Calculated properties

Crystal  Space group  Case  Method  Remark  Valence band maximum below the vacuum level [eV]
monoclinic Ga₂TeSe  Cm, monoclinic  2D slab, 2L  PBE0@PBE  doubtful  6.0
InGaAs2  P3m1  (11-20) surface, 6.3 Å film  PBE+D3(BJ)  -  5.1